Computed values

Compound  Space group  Method  Result
orthorhombic Mn2O6Pd  Pnnm, No. 58  PBEsol+DMFT at 600 K with no U on the anions  photon energy at α = 5 × 10⁴ cm⁻¹ for an insulator in DMFT 0.9 eV; optical absorption coefficient α at λ = 633 nm (DMFT) 30.2 per μm; 633 nm optical reflectivity within DMFT 40 %; calculated paramagnetic bandgap E_g in the dynamical mean-field theory optics calculation 0.4 eV; DMFT-calculated solar absorptivity of the insulator at a film thickness of 200 nm 88 %
monoclinic La5O12V2  C2, No. 5  r²SCAN+DMFT at 600 K with no U on the anions  photon energy at α = 5 × 10⁴ cm⁻¹ for an insulator in DMFT 3.2 eV; DMFT solar absorptance of a 200 nm film 13 %; optical absorption coefficient α at λ = 633 nm (DMFT) 0.1 per μm; 633 nm optical reflectivity within DMFT 15 %